Within r2SCAN ΔSCF on r2SCAN+rVV10 geometries, a Ti atom (in Cl3Ti; bonded to 3 Cl, and to 2 O of the surface) of the adsorbed product of the step TiCl3* → TiCl2* + Cl* (earlier: TiCl4 dissociates at its bond to Cl) on bare monoclinic-phase ZrO2 (-111) substrate (adsorbed at a surface density of 0.75 × 10¹⁴ per cm²) (remark: not checked against measurements; the product may have lower forms; less sure for a transition metal in a compound) is found to have an initial-state part of the Ti 2p3/2 shift (relative to Ti bonded to 4 Cl in gaseous TiCl4) of -0.81 eV.